Calculated properties

Task: estimate the r2SCAN+rVV10//rev-vdW-DF2 result for CH2C(O)CHC(CH)O adsorbed on Ru(0001) (remark: the same calculation in rev-vdW-DF2 missed its lab check).
Answer: E_f [CH₄(g)/H₂O(g)/H₂(g) reference] 5.15 eV

Task: estimate the rev-vdW-DF2 result for MoO2(CH3C(O)CC(CH3)O)(acac) adsorbed on Mo(110) (acac: acetylacetonate) (remark: this method missed its lab check; close to its periodic image, so may depend on the cell's size).
Answer: formation energy taking Mo(s), CH₄(g), H₂O(g) and H₂(g) as the reference states 3.82 eV

Q: What does rev-vdW-DF2 give for SiH* on Ni/Si-terminated NiSi(111) (remark: this method missed its lab check)?
A: The formation energy relative to SiH₄(g) and H₂(g) is -1.02 eV.

Q: What does hybrid DFT (HSE06) give for fluorine interstitial (F_i) in amorphous InGaZnO₄ (site occupied as fluoride at defect charge -1, Zn cations 2.07, 2.10 and 2.11 Å from F, electron chemical potential at the CBM, ½F₂ reference state) (remark: a learned potential made the glass; not checked against measurements; one site in one model; includes a lasting rearrangement of the glass)?
A: The energy required to form the defect in charge state -1 is -3.13 eV.

Task: estimate the HSE06 (relaxed in HSE06) result for interstitial Cl in amorphous In-Ga-Zn oxide (In:Ga:Zn = 2:3:1) (at a site where it rests at charge -1 as a chloride ion, with Cl bonded to In at 2.45 Å, Ga at 2.68 Å, In at 2.89 Å, Fermi level at the conduction band minimum, against ½Cl2) (remark: a learned potential made the glass; not checked against measurements; one site in one model; includes a lasting rearrangement of the glass).
Answer: energy required to form the defect in charge state -1 -0.20 eV

Q: What does RPBE//rev-vdW-DF2 give for adsorbed CH₂CCH on β-phase Mo₂N(001) with a mixed Mo–N termination (remark: the same calculation in rev-vdW-DF2 missed its lab check)?
A: The formation energy relative to CH₄(g) and H₂(g) is 3.40 eV.

Q: What does HISS give for the carbon interstitial (C_i) in the vicinity of the SiO₂–4H-SiC(11̄00) interface (0.1 Å into the amorphous SiO2 from interface 1, bonded to 1 C + 1 O + 1 Si at charge +2, bonded to 1 C + 3 Si at charge -2, Fermi level at the VBM of 4H-SiC, against graphite) (remark: one site in one model; includes a wider rearrangement of the stack; not checked against measurements)?
A: The formation energy of the 0 charge state is 3.60 eV.

Q: What does optB88-vdW//rev-vdW-DF2 give for CH₂CN adsorbate on RuAl(100), Al-terminated (remark: the same calculation in rev-vdW-DF2 missed its lab check)?
A: The E_f [CH₄(g)/NH₃(g)/H₂(g) reference] is 1.99 eV.

Task: estimate the r2SCAN+rVV10//rev-vdW-DF2 result for NH2 adsorbed on Rh(211) (remark: the same calculation in rev-vdW-DF2 missed its lab check; the slab's lower magnetic state isn't used).
Answer: formation energy relative to NH₃(g) and H₂(g) -1.08 eV

Task: estimate the r2SCAN+rVV10//rev-vdW-DF2 result for adsorbed Co(CH₃NC(CH₃)NCH₂) fragment on the mixed Co–Si-terminated (100) facet of CoSi (remark: the same calculation in rev-vdW-DF2 missed its lab check; the slab's lower magnetic state isn't used).
Answer: formation energy taking Co(s), CH₄(g), NH₃(g) and H₂(g) as the reference states 4.62 eV

Q: What does HSE06 (relaxed in HSE06) give for an O vacancy capturing one H in amorphous In-Zn-O (In:Zn = 1:5) (mean over sites, E_F = E_CBM, vs. ½O₂ and ½H₂) (remark: a learned potential made the glass; not checked against measurements; some of its traps are shallow in r2SCAN, and may ionise in a larger cell)?
A: The energy required to form the defect in charge state -1 is 4.47 eV.

Q: What does r2SCAN+rVV10//rev-vdW-DF2 give for B2 adsorbate on NiSi₂(111), Si-terminated (remark: the same calculation in rev-vdW-DF2 missed its lab check)?
A: The formation energy relative to BH₃(g) and H₂(g) is 0.03 eV.